- aqueous OH⁻ attack on the Si-H bond of the H-rich nitride or polysilazane model cluster SiH(NH2)2-H, 3 extra explicit H2O, [etchant] = 1 M, associative pathway: ωB97M-V/SMD//B3LYP-D4 (remark: this method missed its lab check) electronic energy change from the isolated reactants to the product complex -120.9 kJ mol⁻¹